r2SCAN on HSE06 geometries gives Cd on Ga's site next to Cd on Ga's site in wurtzite GaN (P63mc) (charge -1, spin 1/2, about Cs symmetry, nucleus: Cd with 4 N at 2.15 to 2.19 Å, part of the defect, 2.19 Å from the atom with the most spin, the higher in isotropic coupling's size of 2 such) (remark: the isotropic part lacks core polarization) a ¹¹¹Cd isotropic hyperfine coupling constant of 226 MHz and an axial part (A∥ − a_iso)/2 of the cadmium-111 hyperfine interaction of -26.5 MHz.
PBEsol on HSE06 geometries gives the cadmium-cadmium pair (Cd_In–Cd_In) in zinc-blende InP (charge -1, spin 1/2, about C2v symmetry, nucleus: Cd with 4 P at 2.54 to 2.60 Å, part of the defect, 2.6 Å from the atom with the most spin, mean of 2 alike) (remark: probably depends on the cell's size; the isotropic part lacks core polarization) a ¹¹¹Cd isotropic hyperfine coupling constant of 46.8 MHz and an axial part (A∥ − a_iso)/2 of the cadmium-111 hyperfine interaction of -12.9 MHz.